Computed values

| Formula | Space group | System | Theory | Result |
|---|---|---|---|---|
| BaSi6ON8 | Imm2 | gap: HSE06, wavelength: 589, thickness: 500 | an independent-particle absorption spectrum (r2SCAN, shifted to HSE06's gap) | calculated height of the onset of absorption above the band gap 0.29 eV; refractive index at 589 nm 1.98; birefringence at 589 nm 0.011 |
| Mg5Te4S | I-4m2 | gap: G0W0, wavelength: 589, thickness: 500 | an independent-particle absorption spectrum (r2SCAN, shifted to G0W0's gap) | calculated height of the onset of absorption above the band gap 0.05 eV; refractive index at 589 nm 2.20; birefringence at 589 nm 0.024 |
| ZnLuRbSe3 | Cmcm | gap: own, wavelength: 589, thickness: 500 | r2SCAN meta-GGA | calculated height of the onset of absorption above the band gap 0.15 eV; calculated Kane energy of the transition across the least direct gap 0.26 eV; refractive index at 589 nm 2.38; birefringence at 589 nm 0.151 |
| TaLiTeO6 | R3 | - | an independent-particle absorption spectrum (r2SCAN+rVV10, shifted to HSE06's gap) | calculated height of the onset of absorption above the band gap 0.39 eV; birefringence at 589 nm 0.017; refractive index at 589 nm 2.07 |